DFT results

r²SCAN on HSE06 geometries gives a complex of Ge at a substitutional site and an interstitial N atom in Si (charge 0, spin 1/2, about Cs symmetry, nucleus: Si with 4 Si at 2.33 to 2.36 Å, 3.73 Å from the atom with the most spin, mean of 2 alike) (remark: the isotropic part lacks core polarization) an isotropic hyperfine constant a(²⁹Si) of -23.9 MHz and a ²⁹Si anisotropic HFCC A_aniso (A∥ = A_iso + 2A_aniso) of -3.42 MHz.